First-principles data

Crystal; Space group; Case; Method; Remark; ΔH_f [eV per atom]; experiment
Sn3SSe3Te2; P3m1, No. 156; -; HSE06+D3(BJ); doubtful: it includes the strain energy of another functional's geometry; -0.31; -
Ba2Mg4PbSn3; P-4m2; -; MS2; -; -0.51; -
AlAgCu4Co2; Pmm2, No. 25; -; r²SCAN; doubtful: it includes the strain energy of another functional's geometry; 0.09; -
Ag2InGaO4; P312; -; r²SCAN; -; -1.34; -
CuAgRu6; C2/m, No. 12; -; GGA-PBEsol; -; 0.42; -
Ag3NiBa2Si2; P3m1, No. 156; -; r²SCAN+rVV10; -; -0.19; -
Zr3Au2In; P4/mmm; -; MS2; -; -0.52; -
TaTiZr2S8; P-3m1, No. 164; -; MS0; doubtful: it includes the strain energy of another functional's geometry; -1.40; -
Ru2Mo2W; I4mm, No. 107; -; GGA-PBEsol; -; 0.18; -
InBiS2; C2/c; -; GGA-PBEsol; -; -0.41; -
anatase-type zirconium dioxide; -; -; RPA@r²SCAN; -; -3.62; ZrO2 (α, monoclinic, P21/c): formation enthalpy = -263.04 kcal/mol (single crystal, 298.15 K)
Pt3Cu3Al2; Pmmm; -; HSE; doubtful: it includes the strain energy of another functional's geometry; -0.70; -
V2CrSi6; C222; -; revTPSS; doubtful: it includes the strain energy of another functional's geometry; -0.59; -
Ni7CoSi2Ge2; Pm, No. 6; -; r²SCAN; -; -0.37; -
Co2Ti2SiGe; Pmc21, No. 26; 25% unlike-species pairs, Pmc21 ordering; r²SCAN; -; -0.67; -
C10H8Cl2CuI2N2; P-1, No. 2; -; r²SCAN+D3(BJ)-ATM; -; -0.13; -